DFT results

According to hybrid DFT (HSE06), Rb2PdP2 (Cmcm) has a calculated E$_g$^dir of 2.09 eV.
According to the Bethe-Salpeter equation (on r2SCAN's bands), Sr$_2$As$_2$O$_3$Se$_2$ (C2/c) (gap: HSE06) has a BSE binding energy of the lowest singlet exciton of 0.458 eV, an E(first bright exciton) − E(S$_1$) of 0.000 meV, a total oscillator strength f$_{tot}$ of the first bright exciton of 1.43 per nm³, a polarization-maximized oscillator strength of the lowest bright excitonic transition of 4.3 per nm³ and an exciton singlet–triplet splitting of 358.5 meV.
According to DFT (r2SCAN), MoB (I41/amd) has a shear modulus G of 216.9 GPa and a Young's modulus of 532 GPa. Experimentally, it has a Young's modulus of 345 GPa (α, 298 K).
At the r2SCAN+rVV10 level, 2H-niobium diselenide (remark: the magnetic order is undecided) shows a largest atomic magnetic moment of 0.52 μ_B, a magnetisation μ$_{0M}$ of 0.15 T, an absolute value of the spin polarization at E$_F$ of 62 % and a FM stabilisation energy against the most favourable competing order of 2 meV per magnetic atom.
At the r2SCAN+rVV10 level, Cs$_3$Ag$_2$O$_4$ (Cmcm) shows a ρ of 5.66 g/cm3 and a cohesive energy of the solid of 3.18 eV atom⁻¹.
At the DFT-PBE level, Mn$_2$MoN$_3$ (Cmcm) shows a net spin moment of 0.00 μ_B/atom.
According to DFT (r2SCAN), Co3V2O10 (R-3m) has a calculated VBM–CBM gap of 0.00 eV.
At the r2SCAN+rVV10 level, NdSn₄Sb₅ (R3̄m, rhombohedral) shows a volume per atom of 29.6 A^3/atom.